At the r2SCAN level, Zn3VSiN5 in P21 shows a density of 5.20 g/cm3, an energy above the convex hull of competing phases of 39 meV per atom and an atomisation energy per atom of 4.47 eV/atom.
According to r2SCAN+U, monoclinic FePdCl<sub>4</sub> in C2/c has a density of 3.67 g/cm3 and an energy above the convex hull of competing phases of 40 meV per atom.
According to r2SCAN, rhombohedral TlFe(CO<sub>3</sub>)<sub>2</sub> in R-3c has a density of 4.89 g/cm3, an energy above the convex hull of competing phases of -27 meV per atom and an atomisation energy per atom of 5.33 eV/atom.
At the r2SCAN level, triclinic BaCu<sub>2</sub>Cd(CN)<sub>6</sub> in P1 shows a density of 2.77 g/cm3, an energy above the convex hull of competing phases of 322 meV per atom and an atomisation energy per atom of 5.25 eV/atom.